Formula; Symmetry; Case; lab value; Method; Remark; Result
hexagonal RuNi2Cu; #187; -2.25% strain applied along the [1-100] axis; -; DFT (LDA); -; "mean density of states in a window of roughly ±0.2 eV centred on EF 1.094 states/eV per atom; mean magnitude of the group velocity on the Fermi surface 3.148 10⁵ m/s"
rock-salt gallium monoarsenide; -; -; -; PBEsol+SOC; -; "mean density of states in a window of roughly ±0.2 eV centred on EF 0.508 states/eV per atom; mean magnitude of the group velocity on the Fermi surface 9.552 10⁵ m/s"
tetragonal Zr2AgZn; #123; -; -; DFT-r2SCAN; -; "mean density of states in a window of roughly ±0.2 eV centred on EF 0.913 states/eV per atom; mean magnitude of the group velocity on the Fermi surface 3.548 10⁵ m/s"
L12 MnZn3; #221; -; MnZn3 (α): ordered moment = 2.5 μB (for Mn, neutron diffraction); DFT-r2SCAN; not the ground state; "mean density of states in a window of roughly ±0.2 eV centred on EF 0.471 states/eV per atom; mean magnitude of the group velocity on the Fermi surface 6.707 10⁵ m/s; near-EF spin polarization -43.98 %; largest atomic spin magnetic moment 3.640 Bohr magnetons"